{"compound": "intermediate of the gas-phase ligand exchange Ni(CH2CHCH2)Cp + Al(C2H5)3 → Ni(C2H5)Cp + Al(CH2CHCH2)(C2H5)2", "system": "singlet spin state, old bonds retained alongside the new", "method": "ωB97X-D3(BJ)", "scissile Ni–C bond distance [angstrom]": 2.04, "Ni–C Mayer BO (bond cleaved in the reaction)": 1.15, "scissile Al–C bond distance [angstrom]": 2.33, "Al–C Mayer BO (bond cleaved in the reaction)": 0.27, "Ni–C distance (bond formed in the reaction) [angstrom]": 1.99, "MBO(Ni–C) for the bond formed during the reaction": 0.77}